the water-solvated [ReO2Cl2(OH)(H2O)] complex (distorted octahedron, spin multiplicity 1) was studied in B3LYP-D4/C-PCM with no outer waters, where its length of the shortest Re–Cl bond equals 2.343 Å, its longest Re–Cl bond length equals 2.467 Å, its shortest bond length from Re to oxo equals 1.690 Å, its longest bond length from Re to oxo equals 1.699 Å, its Re–OH bond length equals 1.883 Å and its Re–O(H2O) bond length equals 2.332 Å.